* C4H8CuN4O8 [C2/c], (11-1) surface, ending in O (out of HO3) over N, H, O, HO2 (out of HO3) and H, from the bulk band edges: HSE06 ionization energy 8.2 eV
* lanthanum oxide, diffusion of interstitial silver, hexagonal, q = +1: RPA+ on HSE06's orbitals (remark: this method missed its lab check) migration barrier (within the (0 0 1) plane) 1.05 eV
* double perovskite Sr2YSbO6, Mn_Sb: r2SCAN with HSE06 band edges zero phonon line (hole capture at charge -2) 4.27 eV, relaxation energy (hole capture at charge -2) 1.25 eV, mean phonon energy (hole capture at charge -2) 65 meV, lower bound on the Huang Rhys factor (hole capture at charge -2) 19.1, classical barrier to nonradiative capture (hole capture at charge -2) 1.82 eV, emission peak if radiative (hole capture at charge -2) 3.02 eV
* beta-BBO: r²SCAN energy of formation -2.9 eV/atom
* CaMg2N2 [P-3m1], La on Ca's site, in the growth that favours it most: r2SCAN with HSE06 band edges (remark: further charges may be stable) formation energy with Fermi level at valence band top (charge +1) -1.56 eV, formation energy with Fermi level at valence band top (charge -1) 5.08 eV
* tetragonal strontium hafnate [I4/mcm], (110) face, outermost layer O, subsurface Hf2O2, from the bulk band edges: r²SCAN electron affinity 1.4 eV
* gallium nitride, Be_i–Sc_Ga center: HSE06 net spin moment (charge +2) 0 μB
* hafnium oxide [P21/c], diffusion of interstitial potassium, monoclinic, q = +1: r²SCAN migration barrier (along [0 1 0]) 2.23 eV, upper bound on the migration barrier (within the (-1 0 2) plane) 2.41 eV, upper bound on the migration barrier (in all three dimensions) 2.74 eV
* strontium hafnium vanadium oxide SrHfV2O8 [C2/m], (101) face, outermost layer 2 O, subsurface 2 O and V, from the bulk band edges: HSE06 ionization energy 8.5 eV
* Ni2Te3O8 [C2/c], (100) surface, ending in half a plane of O over half a plane of Te, half a plane of O and O, from the bulk band edges: r2SCAN+U electron affinity 2.3 eV
* aluminum tungsten oxide AlWO4 [C2/m], oxygen vacancy (v_O) diffusion, ion charge: -2, path: the easiest: HSE06 on a learned potential's paths migration barrier 1.26 eV
* barium silver antimonide Ba2AgSb [Fm-3m], O_Sb: r2SCAN+rVV10 with HSE06 band edges transition level above valence band (+1/0) 0.22 eV, transition level below conduction band (+1/0) 0.26 eV
* Cu2MgSiSeS3 [Cm], Zn_Cu, at the allowed chemical potentials that minimize its formation energy: r2SCAN with HSE06 band edges formation energy with Fermi level in mid gap 1.12 eV
* scandium selenide ScSe2 [C2/m], P_Se, most favourable growth environment for this defect, position 4i, (x, y, z) = (0.46, 0, 0.79): r2SCAN with HSE06 band edges formation energy with Fermi level in mid gap 1.95 eV
* SiAs4Se8 [F-43m], N on Se's site, site 16e at 0.12 0.12 0.12: r2SCAN+rVV10 with HSE06 band edges transition level above valence band (0/-1) 0.01 eV, transition level below conduction band (0/-1) 1.02 eV
* BiO2 [C2/c], (100) surface, ending in half a plane of Bi over O, from the bulk band edges: HSE06 electron affinity 3.9 eV